Task: estimate the r2SCAN on HSE06 geometries result for a vacant nitrogen site complexed with hydrogen at an interstitial site (Va_{N}–H_{i}) in cubic BN (charge +1, spin 1/2, about C3v symmetry, nucleus: B with 1 H at 1.22 Å and 3 N at 1.54 Å, 1.22 Å from the atom with the most spin) (remark: in a test radical the isotropic part was over 25% off the all-electron value).
Answer: ¹¹B Fermi contact term A_iso 157 MHz and dipolar hyperfine coupling T of ¹¹B (A∥ = a_iso + 2T) 20.2 MHz